First-principles data

At the PBEsol+DMFT level, γ-SrRh2As2(1 0 0) (4.0 Å thin film) shows a long-time d-shell moment in the paramagnet (maximum over sites) of 0.088 μ_B, a maximum instantaneous local moment of a d shell of 1.162 μ_B and a quasiparticle mass renormalization of 1.062.
According to DFT (PBEsol), the (10-11) surface of Mg6PtAg2 (P-3m1) (3.7 Å film) (remark: doubtful) has a density of states N(E) averaged over approximately E_F ± 0.2 eV of 0.503 states/eV per atom.
According to HSEsol, InPS3 (Immm) has a calculated band gap of 2.40 eV.
According to r2SCAN+D3(BJ), a neutral hydrogen interstitial in Ca3Sb2S4Te2 (C2/m) (33-atom cell, μ_i = μ_i(pure element)) has a ΔE_f of 1.74 eV.
At the r2SCAN+rVV10 level, Hg4ZnSe2Te3(11-20) (R3m) (6.6 Å thin film) (remark: doubtful: it includes the strain energy of another functional's geometry) shows a γ_surf of 0.26 J/m^2.
At the MACE-MPA-0+D3(BJ) (machine-learned potential) level, In5Ga3P4As4 (Cm) shows a G_H of 28.78 GPa, a polycrystalline Young's modulus (Hill) of 75.52 GPa, a highest zone-center phonon frequency of the computed cell of 328.9 cm⁻¹, a mixing enthalpy with respect to Pmc21 In2PAs and Pmc21 Ga2PAs of 22.50 meV per atom, a Poisson's ratio ν_H in the Hill approximation of 0.312 and a calculated Vickers hardness (empirical relation) of 4.345 GPa.
At the DFT (PBEsol) level, CrMo2CN2(11-20) (P-6m2) (8.5 Å thin film) shows a work function of 4.43 eV.
At the rev-vdW-DF2 level, LiAuS2 (C2/m) (remark: doubtful: it includes the strain energy of another functional's geometry) shows an E_form of -0.60 eV atom⁻¹.